| Formula | Space group | Theory | Result |
|---|---|---|---|
| InSiO3 | P-31m | r²SCAN | me* (∥ ab) 0.53 mₑ; electron effective mass along c 0.25 mₑ |
| VBaO3 | C2221 | r²SCAN+U | effective electron mass in the b direction 3.2 mₑ; electron effective mass along c 3.3 mₑ; electron effective mass me* along the a direction 8.3 mₑ |
| InCdIO6 | P-31c | r²SCAN | me* (∥ ab) 0.28 mₑ; electron effective mass along c 0.31 mₑ |
| Li2H2Te | Immm | r²SCAN | electron effective mass me* along the a direction 0.20 mₑ; effective electron mass in the b direction 0.53 mₑ; electron effective mass along c 0.86 mₑ |
| W2CaSrO8 | I-4m2 | r²SCAN | me* (∥ ab) 1.3 mₑ; electron effective mass along c 1.1 mₑ |
| I2BrCl | Cmc21 | r²SCAN+rVV10 | electron effective mass along c 0.46 mₑ; effective electron mass in the b direction 3.5 mₑ; electron effective mass me* along the a direction 11 mₑ |
| Na2KPO2S2 | C2 | r²SCAN | electron effective mass in a direction tilted 6 degrees from the perpendicular to the ab plane 0.38 mₑ; effective electron mass in the b direction 0.42 mₑ; electron effective mass along a direction 6° from [100] 0.48 mₑ |
| Nb2NdCsO7 | P4/mmm | r²SCAN | me* (∥ ab) 0.35 mₑ |
| HgAg2Cl4 | I-4 | r²SCAN+rVV10 | me* (∥ ab) 0.30 mₑ; electron effective mass along c 0.41 mₑ |
| Al2Se3O9 | P63/m | r²SCAN | me* (∥ ab) 2.3 mₑ; electron effective mass along c 1.2 mₑ |
| BaH2TeO2F4 | Pmn21 | r²SCAN | electron effective mass me* along the a direction 1.8 mₑ; electron effective mass along c 2.5 mₑ; effective electron mass in the b direction 14 mₑ |
| InMgTlCl6 | P-31c | r²SCAN+rVV10 | me* (∥ ab) 0.97 mₑ; electron effective mass along c 0.98 mₑ |
| SnLiRbSe2 | C2/m | r²SCAN+rVV10 | effective electron mass in the b direction 0.18 mₑ; electron effective mass along a direction 3° from [100] 0.60 mₑ; electron effective mass in a direction tilted 3 degrees from the perpendicular to the ab plane 2.1 mₑ |
| NaFeP2O7 | P21/c | r²SCAN+U | conduction-band effective mass at 3° from [101] 29 mₑ |
| AgSeO4 | C2/c | r²SCAN | electron effective mass at 8° from the c axis 4.3 mₑ; effective electron mass in the b direction 7.3 mₑ; mn* at 8° to the bc-plane normal 10 mₑ |
| NaAlH2 | Pm | r²SCAN | mn* at 11° to the bc-plane normal 0.38 mₑ; effective electron mass in the b direction 0.58 mₑ; electron effective mass at 11° from the c axis 0.86 mₑ |
| C2H6Cd | P21/c | r²SCAN+rVV10 | electron effective mass at 3° from the c axis 1.1 mₑ; effective electron mass in the b direction 1.6 mₑ; mn* at 3° to the bc-plane normal 6.2 mₑ |
| Na2IrCuH6 | P-3m1 | r²SCAN | me* (∥ ab) 0.63 mₑ; electron effective mass along c 0.43 mₑ |
| MnLiHP2O7 | P-1 | r²SCAN+U | conduction-band effective mass at 13° from [11−1] 0.53 mₑ; conduction-band effective mass at 17° from [1−1−1] 0.59 mₑ; conduction-band effective mass at 13° from [101] 0.60 mₑ |
| Sr6As3N | P21/c | r²SCAN+rVV10 | effective electron mass in the b direction 0.19 mₑ; conduction-band effective mass at 12° from [10−1] 0.20 mₑ; electron effective mass in a direction tilted 23 degrees from the perpendicular to the ab plane 0.24 mₑ |
| Ag2SO3 | P21/c | r²SCAN | electron effective mass at 10° from the c axis 0.97 mₑ; effective electron mass in the b direction 3.1 mₑ; mn* at 10° to the bc-plane normal 3.9 mₑ |
| AgIO2F2 | Cmcm | r²SCAN+rVV10 | electron effective mass along c 0.86 mₑ; electron effective mass me* along the a direction 1.1 mₑ; effective electron mass in the b direction 2.0 mₑ |
| C13H19ClO3 | P-1 | r²SCAN+rVV10 | conduction-band effective mass at 10° from [101] 37 mₑ |
| YNbP2O12S | Cc | r²SCAN | electron effective mass along c 2.8 mₑ; effective electron mass in the b direction 5.9 mₑ |